Computed values

We ran r²SCAN on an In atom (neighbours O at 2.04, 2.07, 2.12, 2.14 and 2.20 Å; nearest metal Ga at 3.15 Å; 3.76 Å from the defect) at an O vacancy holding one H (charge 0; as H on metal; the missing O was bonded to 1 In, 2 Ga and 1 Zn; nearest metals Ga at 1.8 Å, Zn at 2.1 Å, In at 2.3 Å, Ga at 2.4 Å and In at 3.3 Å) in non-crystalline InGaZnO₄ (remark: not checked against measurements; a learned potential made the glass; it may ionize in a larger cell; this method's Ga and In couplings were 30 to 70% too small in two measured radicals; the isotropic part lacks core polarization; this form is never the stable one in HSE06) and found that its isotropic ¹¹⁵In hyperfine coupling is 120 MHz, its principal ¹¹⁵In hyperfine value (smallest in size) is 117 MHz, its principal ¹¹⁵In hyperfine value (middle in size) is 118 MHz and its principal ¹¹⁵In hyperfine value (largest in size) is 125 MHz.